Formula	Space group	System	Method	Remark	Result
Ge-doped monoclinic ZrO$_2$ (P21/c) with 9.38% of cation sites substituted	-	stress-free, one quasi-random Zr29Ge3O64 cell	DFT (LDA)	not checked against measurements; the polar phase is strongly distorted	relative energy with respect to the ferroelectric Pca2_1 phase -28.0 meV per formula unit
Cl-covered Si(001)-2×1, strained by +1.5% in its plane	-	reaction SiCl2(g) + Cl* → SiCl3* (insertion in a surface bond) at a surface Si atom, 2.44 nm² cell	RPBE//r2SCAN+rVV10	not checked against measurements	adsorption energy of the reactant before it reacts (negative values mean binding) 0.16 eV; energy change on going from the separated reactants to the product -0.39 eV
bare Mo(110)	-	reaction [C2H5O]* + Mo(cht)(CO)3 → [C2H5O]Mo(cht)(CO)2* + CO (Mo(cht)(CO)3 = tricarbonyl(cycloheptatriene)molybdenum) at a full inhibitor layer of ethanol (bound by EtOH → C2H5O* + ½ H2; 5.9 per nm²), 1.54 nm² cell, gas at 10 Pa	transition-state theory on optB88-vdW//r2SCAN+rVV10	not checked against measurements; a spectator ligand has slipped on or left its metal; from a constrained structure, not a true saddle; the constraint may raise the top; with estimated vibrations	log10 of the net rate per site in s⁻¹ at 150 °C, ignoring competing reactions -27.7; log10 of the net rate per site in s⁻¹ at 250 °C, ignoring competing reactions -23.2; log10 of the net rate per site in s⁻¹ at 350 °C, ignoring competing reactions -20.2
amorphous indium gallium zinc oxide with an atomic ratio of In:Ga:Zn = 1:2:1	-	O atom (neighbours Ga at 1.84 Å (which has 4 O), Ga at 1.86 Å (4 O), Zn at 1.90 Å (4 O); 2.65 Å from the defect) at an O vacancy holding one H (charge +1; as H on metal; the missing O was bonded to 3 Ga; nearest metals Ga at 1.7 Å, Ga at 2.7 Å, Zn at 3.2 Å, Ga at 3.3 Å and Zn at 3.5 Å)	r2SCAN ΔSCF	not checked against measurements; a learned potential made the glass; without the cell's charged background, about 0.2 eV higher per unit of positive charge	E$_B$(O 1s) − ⟨E$_B$(O 1s, defect-free film)⟩ 0.55 eV
Co-doped Σ7 (0001) twist grain boundary of hcp Ru	-	substituting for Ru, 0.75 solute atoms per nm²	PBEsol + Landauer transport	the same calculation in r2SCAN missed its lab check on pure metals' clean boundaries; what a magnetic solute adds depends strongly on the functional; may not be converged	excess specific resistance relative to the clean boundary -0.006 fΩ m²; resistance-area product 0.619 fΩ m²; mean reflection coefficient for electrons 50.9 %; Landauer conductance divided by cross-sectional area 0.8227 ×10¹⁵ S/m²
Ni substituting for Si at the asymmetric 104° grain boundary (2 -3 5)/(-1 0 -1) in MnP-type NiSi	-	lowest arrangement found, 3.16 antisite atoms per nm²	DFT-r2SCAN	not checked against measurements; a lower structure may exist	avg. segregation energy per anti-site atom (ref. substitutional site in bulk NiSi, negative = attractive) -1.64 eV
bare α-Al2O3(1-102)	-	-	r2SCAN on r2SCAN+rVV10 geometries	-	out-of-plane electronic dielectric constant at the center of a thin slab 3.1
otherwise H-terminated 4H-SiC(0001)	-	reaction H(g) + CH3* → CH2* + H2(g) (abstraction by a radical) at a surface Si atom, a neighbouring Si bears H, 0.98 nm² cell	HSE06-D3(BJ)//r2SCAN+rVV10	not checked against measurements	overall reaction energy, from separated reactants to separated products -0.01 eV
clean copper (100) surface	-	ordered monolayer of the thiol C12H26S (R-SH → RS* + ½ H2, R = dodecyl), 5.26 molecules per nm², 2 per cell	BEEF-vdW on rev-vdW-DF2 geometries	not checked against measurements; without the metal adatoms that real thiolates bind	reaction energy per molecule relative to the uncoated surface and gas-phase molecules (negative = favorable) -1.62 eV
lanthanum and vanadium co-doped ZrO$_2$, monoclinic P21/c polymorph, 6.25% and 6.25% of cation sites respectively	-	stress-free, one quasi-random Zr28La2V2O64 cell	r2SCAN+rVV10	-	mass density 5.736 g/cm³; effective polar phonon wavenumber 324 cm⁻¹
isolated system of one neutral iron atom and one neutral ruthenium atom	-	lowest electronic state found, spin-unrestricted	scalar-relativistic r2SCAN	-	⟨S²⟩ value at R = 1.2 Å 0.62; ⟨S²⟩ value at R = 1.3 Å 0.46; ⟨S²⟩ value at R = 1.4 Å 0.34; ⟨S²⟩ value at R = 1.5 Å 2.07; ⟨S²⟩ value at R = 1.6 Å 6.07; ⟨S²⟩ value at R = 1.8 Å 6.13
amorphous InGaZnO4	-	Ga atom (bonded to 4 O at 1.80 to 1.89 Å) (the lower in coupling of 2 such), defect-free, quenched sample 7	DFT-r2SCAN	such values missed their lab check; a learned potential made the glass	⁷¹Ga NMR quadrupolar coupling parameter C_Q -26.2 MHz; quadrupolar asymmetry parameter η$_Q$ 0.57
α-cristobalite SiO2(101) with 4.9 single silanols per nm²	-	Hf atom (in C2H7HfO3Zn; bonded to 3 O, and to 2 O of the surface) of the adsorbed product of the step Hf-O-H* + ZnEt2 → Hf-O-ZnEt* + C2H6 (earlier: HfCl4 binds at O-H and loses Cl as HCl, then H2O replaces the grafted group's Cl with OH, releasing HCl (three times)), coverage 0.61 per nm²	PBEsol ΔSCF on r2SCAN+rVV10 geometries	not checked against measurements; the product may have lower forms; less sure for a transition metal in a compound	hafnium 4f7/2 core-electron binding energy shift (ΔCEBE) from Hf bonded to 4 Cl in gaseous HfCl$_4$ -1.64 eV
tetragonal barium titanium oxide	-	Cl$_{\mathrm{O}}$ defect, on the 1b site with 2 Ti neighbours at a mean 2.05 Å	DFT-HSE06	the perfect host is probably unstable at 0 K; a further charge may be stable; this method missed its lab check	most positive stable charge 1 e; minimum stable charge state 0.00 e
Al$_2$Ti	Cmmm	Al$_{\mathrm{i}}$ defect, with the a axis shorter than b	RPBE + dilute-defect thermodynamics	not checked against measurements; a host atom left its site as it relaxed	effective E$_f$ of the defect in stoichiometric material at low T 3.57 eV
w-indium(III) nitride	-	Sn$_{\mathrm{In}}$ defect, charge +1	DFT-PBEsol	-	nearest-neighbor Sn–N distance (4 N atoms) 2.09 angstrom
the gas-phase dissociative electron attachment e⁻ + SiF(OH)2 → SiF(OH) + OH⁻	-	-	CCSD(T)//ωB97X-D3(BJ)	not checked against measurements	thermochemical threshold at 0 K 1.61 eV
bare NiAl(110)	-	O atom (bonded to C and Si) of intact adsorbed Si(OEt)4, coverage 1.08 per nm²	r2SCAN on r2SCAN+rVV10 geometries	partly dissociated, with a bond stretched by over 18%; the hole is probably overscreened in this small cell	QTAIM charge of O in the presence of the core hole, including the hole's charge -0.80 e; Bader electrons gained by the adsorbate upon core-hole creation (overestimates the charge transfer) 0.58
amorphous indium gallium zinc oxide with an atomic ratio of In:Ga:Zn = 1:3:2	-	Ga atom (bonded to 4 O at 1.82 to 1.89 Å) (the higher in coupling of 2 such), defect-free, quenched sample 2	r2SCAN with semicore states	such values missed their lab check; a learned potential made the glass	⁷¹Ga NMR quadrupolar coupling parameter C_Q 13.4 MHz
monoclinic zirconium oxide	-	H$_{\mathrm{i}}$–N$_{\mathrm{O}}$ pair, charge -1, spin 1/2, on the O site with 3 Zr at a mean 2.09 Å, about C1 symmetry, nucleus: Zr with 7 O at 2.05 to 2.30 Å, 5.77 Å from the atom with the most spin	DD-PBE0 on HSE06 geometries	this charge is never the stable one	atomic spin population (Voronoi partitioning) 0.010 electrons
pristine Pt(111)	-	butanal adsorbed, 1.07 nm² cell, gas at 10 Pa	transition-state theory on rev-vdW-DF2//r2SCAN+rVV10	this method missed its lab check on desorption; its electronic state is in doubt	common logarithm of the fraction of sites occupied by the intact molecule at equilibrium at 250 °C, disregarding reactions -8.2
the gas-phase dissociation GeH(NMe2) → GeH + NMe2	-	-	ωB97M-V//ωB97X-D3(BJ)	not checked against measurements	BDE at 0 K 3.27 eV
non-crystalline RuO$_2$ skin on Ru(0001) carrying 3.8 OH groups per nm² (native oxide of ruthenium, modelled)	-	reaction Ru(tmm)(CO)3 → C7H5O3Ru* + H* (by C-H scission; Ru(tmm)(CO)3 = tricarbonyl(trimethylenemethane)ruthenium), 1.57 nm² cell	RPBE//r2SCAN+rVV10	not checked against measurements; its electronic state is in doubt; one patch of a glass that a learned potential made	reaction energy from the separated reactants to the adsorbed products 2.04 eV
Σ31 (7-32)[11-2] symmetric tilt grain boundary in CsCl-type RuAl	-	-	DFT-r2SCAN	-	r$_{void}$,max (void center to nearest nucleus) 2.20 angstrom
hydrogenated amorphous SiC with 42 atomic percent hydrogen (simulated as Si$_{40}$C$_{44}$H$_{60}$)	-	one CO2 molecule, at one cell's bottleneck, centred 1.45 Å from the nearest atom of the undisturbed glass, closest contact O to H 2.07 Å	r2SCAN on r2SCAN+rVV10 geometries	not checked against measurements; the glass is a bond-switching model; for the intact gas, which may also react with the glass; the barrier is only a lower bound for its path	activation energy of permeability (peak of the lowest-barrier path across the glass, gas-phase reference) 2.09 eV; energy barrier for diffusion along the easiest path through the glass (highest point minus lowest-energy site) 2.20 eV
pristine W(110)	-	bis(cyclopentadienyl)dimethylhafnium adsorbed on a full inhibitor layer of acetylacetone (enol) (bound by Hacac → C5H7O2* + ½ H2; 2.7 per nm²), less one molecule per cell,, 1.48 nm² cell	optB88-vdW//r2SCAN+rVV10	not checked against measurements	molecular adsorption energy, E(surface + molecule) − E(surface) − E(molecule) -1.56 eV
TS of the ligand exchange TaF$_5$(g) + SiH$_2$I$_2$(g) → TaF$_4$I(g) + SiH$_2$FI(g)	-	singlet path	ωB97X-D3(BJ)	-	r(Si–F) for the bond being formed 1.83 angstrom; Mayer bond order (MBO) of the Si–F bond being formed 0.56
otherwise chlorine-terminated Ge(001) 2x1 surface	-	reaction GaCl3(g) → GaCl2* + Cl* (dissociative adsorption) at the two atoms of one dimer (bare Ge and bare Ge), 2.56 nm² cell	rev-vdW-DF2//r2SCAN+rVV10	not checked against measurements	energy change on going from the separated reactants to the product -1.37 eV
ferroelectric orthorhombic (Pca2_1) ZrO$_2$ (001) film sandwiched between short-circuited LaO-terminated LaNiO$_3$(001) electrodes	-	8 cation planes thick, cubic perovskite LaNiO3 strained to fit the film, abrupt single-domain model, polarization counted from cubic fluorite	spin-polarized r2SCAN+rVV10 on geometries relaxed without spin	the same calculation in r2SCAN+rVV10 missed its lab check; the electrode is strained by up to 5.7%; an electrode reconstructed; includes any change in the interface's bonding	Φ$_n$(P away from electrode) − Φ$_n$(P toward electrode) 0.34 eV
amorphous In-Ga oxide (In:Ga = 1:2)	-	O vacancy (charge +1; the missing O was bonded to 1 In and 2 Ga; nearest metals Ga at 1.5 Å, Ga at 2.1 Å, In at 2.2 Å, Ga at 3.4 Å and Ga at 3.4 Å)	DFT-HSE06	not checked against measurements; a learned potential made the glass	energy measured from the midpoint of the two neighbouring charge states' energies (never thermodynamically stable if positive) 1.69 eV
Al_In with added H near the a-Al$_2$O$_3$/a-In$_3$GaZn$_2$O$_8$ interface	-	0.1 Å into the amorphous Al2O3 from interface 1	DFT-HSE06	one site in one model	net magnetic moment (spin only) in charge state +1 0.00 μB
amorphous indium gallium zinc oxide with an atomic ratio of In:Ga:Zn = 5:1:3	-	In atom (bonded to 5 O; 3.39 Å from the defect) at interstitial H (charge +1; as a hydroxyl; nearest metals Zn at 2.4 Å, In at 2.6 Å, Ga at 2.6 Å, In at 2.8 Å and In at 3.1 Å)	HSE06 on r2SCAN geometries	such values missed their lab check, which had only other elements; a learned potential made the glass; the sign means little, as η is near 1	quadrupole coupling constant C_Q of ¹¹⁵In -176 MHz